Relaxed structures from a DFT study of monolayer SnS2 on a polar monolayer of α-In2Se3-type Al2Se3; 1×1 on 1×1 cells, the polar layer strained to fit

They can include metastable forms, forms that only their symmetry keeps from distorting, and reference structures, such as a clean host or a free molecule. Many lattices were held, and may come from another functional.

A free-standing sheet (2 Al and 3 Se atoms), relaxed in rev-vdW-DF2:
5
Lattice="3.1836 -1.8381 0 3.1836 1.8381 0 0 0 21" pbc="T T F"
Se 0 0 7.32
Al 2.122 0 8.5
Se 2.122 0 10.82
Al 4.245 0 12.419
Se 0 0 13.677

A free-standing sheet (2 Al, 2 S, 3 Se and 1 Sn atoms), loosely relaxed in rev-vdW-DF2:
8
Lattice="3.1836 -1.8381 0 3.1836 1.8381 0 0 0 27" pbc="T T F"
Se 4.245 0 6.971
Al 0 0 8.152
Se 0 0 10.472
Al 2.122 0 12.071
Se 4.245 0 13.331
S 4.245 0 17.08
Sn 0 0 18.568
S 2.122 0 20.055

A free-standing sheet (2 Al, 2 S, 3 Se and 1 Sn atoms), loosely relaxed in rev-vdW-DF2:
8
Lattice="3.1836 -1.8381 0 3.1836 1.8381 0 0 0 27" pbc="T T F"
Se 4.245 0 7.289
Al 0 0 8.469
Se 0 0 10.791
Al 2.122 0 12.389
Se 4.245 0 13.648
S 2.122 0 16.778
Sn 4.245 0 18.266
S 0 0 19.752

A free-standing sheet (2 Al, 2 S, 3 Se and 1 Sn atoms), loosely relaxed in rev-vdW-DF2:
8
Lattice="3.1836 -1.8381 0 3.1836 1.8381 0 0 0 27" pbc="T T F"
Se 4.245 0 7.306
Al 0 0 8.487
Se 0 0 10.808
Al 2.122 0 12.406
Se 4.245 0 13.667
S 2.122 0 16.746
Sn 0 0 18.236
S 4.245 0 19.723

A free-standing sheet (2 Al, 2 S, 3 Se and 1 Sn atoms), loosely relaxed in rev-vdW-DF2:
8
Lattice="3.1836 -1.8381 0 3.1836 1.8381 0 0 0 27" pbc="T T F"
Se 4.245 0 7.306
Al 0 0 8.486
Se 0 0 10.807
Al 2.122 0 12.406
Se 4.245 0 13.665
S 0 0 16.748
Sn 4.245 0 18.238
S 2.122 0 19.724

A free-standing sheet (2 Al, 2 S, 3 Se and 1 Sn atoms), loosely relaxed in rev-vdW-DF2:
8
Lattice="3.1836 -1.8381 0 3.1836 1.8381 0 0 0 27" pbc="T T F"
Se 4.245 0 6.968
Al 0 0 8.148
Se 0 0 10.469
Al 2.122 0 12.067
Se 4.245 0 13.327
S 4.245 0 17.085
Sn 2.122 0 18.574
S 0 0 20.061

A free-standing sheet (2 Al, 2 S, 3 Se and 1 Sn atoms), relaxed in r2SCAN+rVV10:
8
Lattice="3.1655 -1.8276 0 3.1655 1.8276 0 0 0 27" pbc="T T F"
Se 4.221 0 7.312
Al 0 0 8.472
Se 0 0 10.769
Al 2.11 0 12.371
Se 4.221 0 13.61
S 0 0 16.805
Sn 2.11 0 18.274
S 4.221 0 19.742

A free-standing sheet (2 Al, 2 S, 3 Se and 1 Sn atoms), loosely relaxed in rev-vdW-DF2:
8
Lattice="3.1836 -1.8381 0 3.1836 1.8381 0 0 0 27" pbc="T T F"
Se 2.122 0 7.286
Al 0 0 8.561
Se 4.245 0 10.147
Al 4.245 0 12.479
Se 2.122 0 13.65
S 4.245 0 16.764
Sn 0 0 18.261
S 2.122 0 19.744

A free-standing sheet (2 Al, 2 S, 3 Se and 1 Sn atoms), loosely relaxed in rev-vdW-DF2:
8
Lattice="3.1836 -1.8381 0 3.1836 1.8381 0 0 0 27" pbc="T T F"
Se 2.122 0 6.966
Al 0 0 8.236
Se 4.245 0 9.827
Al 4.245 0 12.155
Se 2.122 0 13.329
S 2.122 0 17.074
Sn 4.245 0 18.569
S 0 0 20.054

A free-standing sheet (2 Al, 2 S, 3 Se and 1 Sn atoms), loosely relaxed in rev-vdW-DF2:
8
Lattice="3.1836 -1.8381 0 3.1836 1.8381 0 0 0 27" pbc="T T F"
Se 2.122 0 7.29
Al 0 0 8.567
Se 4.245 0 10.152
Al 4.245 0 12.485
Se 2.122 0 13.654
S 0 0 16.755
Sn 2.122 0 18.253
S 4.245 0 19.736

A free-standing sheet (2 Al, 2 S, 3 Se and 1 Sn atoms), loosely relaxed in rev-vdW-DF2:
8
Lattice="3.1836 -1.8381 0 3.1836 1.8381 0 0 0 27" pbc="T T F"
Se 2.122 0 6.965
Al 0 0 8.236
Se 4.245 0 9.827
Al 4.245 0 12.155
Se 2.122 0 13.329
S 2.122 0 17.075
Sn 0 0 18.57
S 4.245 0 20.054

A free-standing sheet (2 Al, 2 S, 3 Se and 1 Sn atoms), loosely relaxed in rev-vdW-DF2:
8
Lattice="3.1836 -1.8381 0 3.1836 1.8381 0 0 0 27" pbc="T T F"
Se 2.122 0 7.28
Al 0 0 8.556
Se 4.245 0 10.141
Al 4.245 0 12.474
Se 2.122 0 13.644
S 4.245 0 16.773
Sn 2.122 0 18.27
S 0 0 19.753

A free-standing sheet (2 Al, 2 S, 3 Se and 1 Sn atoms), relaxed in r2SCAN+rVV10:
8
Lattice="3.1655 -1.8276 0 3.1655 1.8276 0 0 0 27" pbc="T T F"
Se 2.11 0 7.298
Al 0 0 8.547
Se 4.221 0 10.14
Al 4.221 0 12.444
Se 2.11 0 13.597
S 0 0 16.819
Sn 4.221 0 18.293
S 2.11 0 19.759

A free-standing sheet (2 Al, 2 S, 3 Se and 1 Sn atoms), relaxed in rev-vdW-DF2:
8
Lattice="3.1836 -1.8381 0 3.1836 1.8381 0 0 0 27" pbc="T T F"
Se 4.245 0 7.313
Al 0 0 8.494
Se 0 0 10.815
Al 2.122 0 12.414
Se 4.245 0 13.673
S 0 0 16.735
Sn 2.122 0 18.225
S 4.245 0 19.712

A free-standing sheet (2 Al, 2 S, 3 Se and 1 Sn atoms), relaxed in rev-vdW-DF2:
8
Lattice="3.1836 -1.8381 0 3.1836 1.8381 0 0 0 27" pbc="T T F"
Se 2.122 0 7.293
Al 0 0 8.567
Se 4.245 0 10.154
Al 4.245 0 12.485
Se 2.122 0 13.657
S 0 0 16.753
Sn 4.245 0 18.249
S 2.122 0 19.733

A free-standing sheet (2 Al and 3 Se atoms), relaxed in optB86b-vdW:
5
Lattice="3.1778 -1.8347 0 3.1778 1.8347 0 0 0 21" pbc="T T F"
Se 0 0 7.316
Al 2.119 0 8.501
Se 2.119 0 10.82
Al 4.237 0 12.42
Se 0 0 13.68

A free-standing sheet (2 Al, 2 S, 3 Se and 1 Sn atoms), relaxed in optB86b-vdW:
8
Lattice="3.1778 -1.8347 0 3.1778 1.8347 0 0 0 27" pbc="T T F"
Se 4.237 0 7.304
Al 0 0 8.489
Se 0 0 10.809
Al 2.119 0 12.408
Se 4.237 0 13.67
S 0 0 16.746
Sn 2.119 0 18.236
S 4.237 0 19.723

A free-standing sheet (2 Al, 2 S, 3 Se and 1 Sn atoms), relaxed in optB86b-vdW:
8
Lattice="3.1778 -1.8347 0 3.1778 1.8347 0 0 0 27" pbc="T T F"
Se 2.119 0 7.285
Al 0 0 8.562
Se 4.237 0 10.149
Al 4.237 0 12.479
Se 2.119 0 13.655
S 0 0 16.761
Sn 4.237 0 18.258
S 2.119 0 19.743
